Within r²SCAN with hybrid band edges, amorphous Al2O3 on monolayer MoS2 (remark: a learned potential made the glass; this method failed its lab check) is found to have a conduction band offset (CBO, the insulator relative to the semiconductor) of 2.238 eV and a valence band offset (VBO, hole barrier) of 2.924 eV.
V (110)/rutile-type SnO2 (110) was studied in r²SCAN+rVV10 with HSE06 band edges (remark: the interface didn't stay intact), where its Schottky barrier Φn equals 0.07 eV.
CaSi/Si (100), with Ti segregation was studied in r²SCAN with HSE06 band edges (remark: this method failed its lab check), where its Schottky barrier Φn equals 0.57 eV and its Schottky barrier Φp equals 0.54 eV.
the Be (0001) (P6_3/mmc)/CaSnO3 (001) (Pnma) interface was studied in r²SCAN+rVV10 with HSE06 band edges (remark: this method failed a lab check: a barrier's change between two metals on one substrate), where its Schottky barrier Φn equals 0.16 eV and its Schottky barrier Φp equals 4.05 eV.